DFT results

compound	space group	method	result
Ca2Au6In	P-3m1, no. 164	r2SCAN	In quadrupolar coupling constant CQ (absolute value) 45.8 MHz; highest ν_NQR(In) 7.64 MHz
SrCoPuO5	C2/c, no. 15	r²SCAN+U	Co quadrupolar coupling constant CQ (absolute value) 27.4 MHz; highest ν_NQR(Co) 5.84 MHz
alpha-LiBNH5	-	r²SCAN+rVV10	B quadrupolar coupling constant CQ (absolute value) 0.245 MHz; highest ν_NQR(B) 0.137 MHz; EFG Vzz (N) -7.34 ×10²¹ V/m²; quadrupole asymmetry parameter for nitrogen 0.39; N quadrupolar coupling constant CQ (absolute value) 3.63 MHz; highest ν_NQR(N) 3.07 MHz
Ga2AlSn	R-3m	r2SCAN	Al quadrupolar coupling constant CQ (absolute value) 3.79 MHz; highest ν_NQR(Al) 1.14 MHz; EFG Vzz (Sn) -7.72 ×10²¹ V/m²; quadrupole asymmetry parameter for tin 0.00
Y4BiAsTe2	P2/m, no. 10	r²SCAN+rVV10	As quadrupolar coupling constant CQ (absolute value) 7.84 MHz; highest ν_NQR(As) 4.34 MHz
Ni2VSe4	P-42m	r²SCAN+rVV10	V quadrupolar coupling constant CQ (absolute value) 1.64 MHz; highest ν_NQR(V) 0.352 MHz; EFG Vzz (Se) -12.0 ×10²¹ V/m²; quadrupole asymmetry parameter for selenium 0.41
SrAu3Al4	P4/mmm	r2SCAN	Al quadrupolar coupling constant CQ (absolute value) 3.12 MHz; highest ν_NQR(Al) 0.928 MHz
SrMg4Cu2	P42/mnm, no. 136	r2SCAN	Mg quadrupolar coupling constant CQ (absolute value) 3.78 MHz; highest ν_NQR(Mg) 1.03 MHz; EFG Vzz (Cu) 2.03 ×10²¹ V/m²; quadrupole asymmetry parameter for copper 0.24; Cu quadrupolar coupling constant CQ (absolute value) 10.8 MHz; highest ν_NQR(Cu) 5.46 MHz
MgTaNi2	P4/mmm, no. 123	r2SCAN	Ni quadrupolar coupling constant CQ (absolute value) 2.35 MHz; highest ν_NQR(Ni) 1.17 MHz; EFG Vzz (Mg) -0.04 ×10²¹ V/m²; quadrupole asymmetry parameter for magnesium 0.00; Mg quadrupolar coupling constant CQ (absolute value) 0.207 MHz; highest ν_NQR(Mg) 0.062 MHz
Hf6VAs2	P-62m, no. 189	r2SCAN	As quadrupolar coupling constant CQ (absolute value) 3.65 MHz; highest ν_NQR(As) 1.83 MHz
CsKTiSe3	C2/m	r²SCAN+rVV10	K quadrupolar coupling constant CQ (absolute value) 1.54 MHz; highest ν_NQR(K) 0.785 MHz; EFG Vzz (Ti) 4.62 ×10²¹ V/m²; quadrupole asymmetry parameter for titanium 0.27; Ti quadrupolar coupling constant CQ (absolute value) 27.6 MHz; highest ν_NQR(Ti) 5.87 MHz
Ca2Cu3Ga	P63/mmc, no. 194	r2SCAN	Cu quadrupolar coupling constant CQ (absolute value) 14.9 MHz; highest ν_NQR(Cu) 8.48 MHz; EFG Vzz (Ga) 2.31 ×10²¹ V/m²; quadrupole asymmetry parameter for gallium 0.00; Ga quadrupolar coupling constant CQ (absolute value) 9.57 MHz; highest ν_NQR(Ga) 4.78 MHz
Zn2AsPO7	Cm, no. 8	r2SCAN	As quadrupolar coupling constant CQ (absolute value) 119 MHz; highest ν_NQR(As) 60.0 MHz; EFG Vzz (P) 5.85 ×10²¹ V/m²; quadrupole asymmetry parameter for phosphorus 0.26
SrCaMgSi2O7	P21, no. 4	r2SCAN	Ca quadrupolar coupling constant CQ (absolute value) 2.52 MHz; highest ν_NQR(Ca) 0.538 MHz; EFG Vzz (Mg) 0.95 ×10²¹ V/m²; quadrupole asymmetry parameter for magnesium 0.18; Mg quadrupolar coupling constant CQ (absolute value) 4.55 MHz; highest ν_NQR(Mg) 1.36 MHz
La4NbN5	I4, no. 79	r2SCAN	Nb quadrupolar coupling constant CQ (absolute value) 114 MHz; highest ν_NQR(Nb) 18.9 MHz
LaCuSnS3	Pnma, no. 62	r2SCAN	Cu quadrupolar coupling constant CQ (absolute value) 12.6 MHz; highest ν_NQR(Cu) 6.54 MHz; EFG Vzz (Sn) -5.29 ×10²¹ V/m²; quadrupole asymmetry parameter for tin 0.05
LiSrPuCl6	P-31c	r²SCAN+U	Sr quadrupolar coupling constant CQ (absolute value) 2.55 MHz; highest ν_NQR(Sr) 0.424 MHz; EFG Vzz (Cl) -4.22 ×10²¹ V/m²; quadrupole asymmetry parameter for chlorine 0.91; Cl quadrupolar coupling constant CQ (absolute value) 8.34 MHz; highest ν_NQR(Cl) 4.71 MHz
NbGa2Al	I4/mmm, no. 139	r2SCAN	Ga quadrupolar coupling constant CQ (absolute value) 17.9 MHz; highest ν_NQR(Ga) 8.93 MHz; EFG Vzz (Al) 4.22 ×10²¹ V/m²; quadrupole asymmetry parameter for aluminum 0.00; Al quadrupolar coupling constant CQ (absolute value) 15.0 MHz; highest ν_NQR(Al) 4.49 MHz
MnNi14Zn	Amm2, no. 38	r2SCAN	Zn quadrupolar coupling constant CQ (absolute value) 1.37 MHz; highest ν_NQR(Zn) 0.376 MHz
Ba3InCl3F6	P63/m	r2SCAN	In quadrupolar coupling constant CQ (absolute value) 164 MHz; highest ν_NQR(In) 27.3 MHz; EFG Vzz (Cl) -1.34 ×10²¹ V/m²; quadrupole asymmetry parameter for chlorine 0.33; Cl quadrupolar coupling constant CQ (absolute value) 2.64 MHz; highest ν_NQR(Cl) 1.34 MHz
LiLa2FeO6	R-3	r²SCAN+U	O quadrupolar coupling constant CQ (absolute value) 5.01 MHz; highest ν_NQR(O) 1.50 MHz
Ni3Zn2Ga2	R-3m, no. 166	r2SCAN	Ga quadrupolar coupling constant CQ (absolute value) 31.6 MHz; highest ν_NQR(Ga) 15.8 MHz
InTa2Te4	Imm2, no. 44	r²SCAN+rVV10	Ta quadrupolar coupling constant CQ (absolute value) 1086 MHz; highest ν_NQR(Ta) 233 MHz
Co3Ga	P63/mmc, no. 194	r2SCAN	Ga quadrupolar coupling constant CQ (absolute value) 2.45 MHz; highest ν_NQR(Ga) 1.22 MHz